Calculated properties

Within HSE, the (101̄0) surface plane of PdCrP (space group No. 189) (16.4 Å thin film) is found to have a net magnetization of 1.1 μ_B/atom.
The (101̄0) surface plane of Mn₆Ge₂P (space group No. 189) (21.9 Å thin film) was studied in r²SCAN, where its net magnetization equals 2.1 μ_B/atom.
The (100) surface plane of CoNa₃O₂ (space group No. 136) (4.6 Å thin film) was studied in HISS, where its net magnetization equals 0.3 μ_B/atom.
The (112̄0) surface plane of MnLaSbO₆ (space group No. 149) (7.7 Å thin film) was studied in GGA-PBEsol, where its net magnetization equals 0.3 μ_B/atom.
The (100) surface plane of CoRh₂Fe (space group No. 119) (7.3 Å thin film) was studied in HSE, where its net magnetization equals 1.8 μ_B/atom.
Fe₄NbTi (space group No. 164) was studied in r²SCAN (remark: doubtful), where its net magnetization equals 1.1 μ_B/atom.
PdNi₄CoFe₄Mn₂ (space group No. 25) was studied in HSE03, where its net magnetization equals 2.0 μ_B/atom.
Within GGA-PBEsol, the (100) surface plane of RhIr₂Fe (space group No. 119) (7.5 Å thin film) is found to have a net magnetization of 0.8 μ_B/atom.
The (11-20) surface of CoNiCu4 (space group P3m1) (3.7 Å film) was studied in HSE, where its net magnetization equals 0.5 μ_B/atom.
Within GGA-PBEsol, the (112̄0) surface plane of Al₂CrNb₃C₂ (space group No. 156) (6.1 Å thin film) is found to have a net magnetization of 0.1 μ_B/atom.
Within HISS, K2NaLi3Ni2O4 (space group C222) is found to have a net magnetization of 0.2 μ_B/atom.
The (110) surface of CoNi5 (space group P4/mmm) (5.2 Å film) was studied in r²SCAN+SOC, where its net magnetization equals 1.0 μ_B/atom.
Within HSEsol, the (100) surface of CaIrCoSi2 (space group I-4m2) (4.0 Å film) is found to have a net magnetization of 0.3 μ_B/atom.
VRb₂F₂Cl₄ (space group No. 12) was studied in LDA+U, where its net magnetization equals 0.1 μ_B/atom.
The (11-20) surface of AlB2-type CrB2 (space group P6/mmm) (4.4 Å film) was studied in GGA-PBEsol, where its net magnetization equals 0.1 μ_B/atom.
The (110) surface plane of SnNiMn (space group No. 216) (4.1 Å thin film) was studied in r²SCAN, where its net magnetization equals 1.5 μ_B/atom.